DFT results

## KVHFI<sub>2</sub> (space group Pmmm)
HSE06 results
maximum atom-resolved spin moment: 1.888 μB

## Cd<sub>4</sub>SnS<sub>5</sub> (space group R-3m)
PBEsol results
mean atomic volume: 20.5 Å3/atom

## Sc<sub>4</sub>Pt<sub>2</sub>PdNi (space group R-3m), at 8 GPa
SOGGA11 results
DOS within ~0.2 eV of E<sub>F</sub>: 0.623 states/eV per atom

## MgZn<sub>2</sub>HgS<sub>4</sub> (space group I-4)
GW (G0W0 from HSE06) results
calculated bandgap: 3.08 eV